Within LDA, layered hexagonal (held flat) GaN with Sc on 41.7% of the cation sites (clamped to the wurtzite phase's (0001) plane at +2% biaxial strain, one quasi-random Ga28Sc20N48 cell) (remark: not checked against measurements) is found to have an energy relative to the wurtzite film of 139.8 meV per formula unit.
Within LDA, h-BN-like ZnO with 50% Mg substitution on the cation sublattice, layers constrained to be planar (lattice-matched in plane to wurtzite (0001), biaxially strained by +1%, one SQS supercell (Zn24Mg24O48)) (remark: not checked against measurements) is found to have an energy relative to the wurtzite film of 120.8 meV per formula unit.
h-BN-like GaN with 16.7% Sc substitution on the cation sublattice, layers constrained to be planar (lattice-matched in plane to wurtzite (0001), biaxially strained by -3%, one SQS supercell (Ga40Sc8N48)) was studied in LDA (remark: not checked against measurements), where its energy relative to the wurtzite film equals 601.5 meV per formula unit.
h-BN-like Al0.75Sc0.25N with 16.7% Y substitution on the cation sublattice, layers constrained to be planar (lattice-matched in plane to wurtzite (0001), biaxially strained by -1%, one SQS supercell (Al28Sc12Y8N48)) was studied in r2SCAN (remark: not checked against measurements), where its energy relative to the wurtzite film equals 304.4 meV per formula unit.
Within HSE06 on r2SCAN+rVV10 geometries, layered hexagonal (held flat) AlN with Sc on 16.7% of the cation sites (clamped to the wurtzite phase's (0001) plane at -3% biaxial strain, one quasi-random Al40Sc8N48 cell) (remark: not checked against measurements) is found to have an energy relative to the wurtzite film of 580.1 meV per formula unit.
h-BN-like AlN with 41.7% Sc substitution on the cation sublattice, layers constrained to be planar (lattice-matched in plane to wurtzite (0001), biaxially strained by -3%, one SQS supercell (Al28Sc20N48)) was studied in r2SCAN (remark: not checked against measurements), where its energy relative to the wurtzite film equals 417.1 meV per formula unit.
h-BN-like Al0.75Sc0.25N with 16.7% La substitution on the cation sublattice, layers constrained to be planar (lattice-matched in plane to wurtzite (0001), biaxially strained by +1%, one SQS supercell (Al28Sc12La8N48)) was studied in LDA (remark: not checked against measurements), where its energy relative to the wurtzite film equals 228.0 meV per formula unit.
layered hexagonal (held flat) AlN with Y on 16.7% of the cation sites (clamped to the wurtzite phase's (0001) plane at 0% biaxial strain, one quasi-random Al40Y8N48 cell) was studied in r2SCAN+rVV10 (remark: not checked against measurements), where its energy relative to the wurtzite film equals 399.2 meV per formula unit.
h-BN-like AlN with 16.7% B substitution on the cation sublattice, layers constrained to be planar (lattice-matched in plane to wurtzite (0001), biaxially strained by -1%, one SQS supercell (Al40B8N48)) was studied in r2SCAN+rVV10 (remark: not checked against measurements), where its energy relative to the wurtzite film equals 402.7 meV per formula unit.
layered hexagonal GaN, held flat (epitaxially strained to the (0001) plane of the wurtzite phase at +2% biaxial strain) was studied in r2SCAN+rVV10 (remark: not checked against measurements), where its energy relative to the wurtzite film equals 486.6 meV per formula unit.
h-BN-like AlN with 16.7% In substitution on the cation sublattice, layers constrained to be planar (lattice-matched in plane to wurtzite (0001), biaxially strained by -1%, one SQS supercell (Al40In8N48)) was studied in LDA (remark: not checked against measurements), where its energy relative to the wurtzite film equals 569.4 meV per formula unit.
h-BN-like AlN with 33.3% Lu substitution on the cation sublattice, layers constrained to be planar (lattice-matched in plane to wurtzite (0001), biaxially strained by -2%, one SQS supercell (Al32Lu16N48)) was studied in PBEsol (remark: not checked against measurements), where its energy relative to the wurtzite film equals 420.8 meV per formula unit.